{"compound": "orthorhombic Th2Zr3Ge4", "space_group": "Pnma, No. 62", "method": "DFT-r2SCAN", "magnetic moment [μB/atom]": 0.0}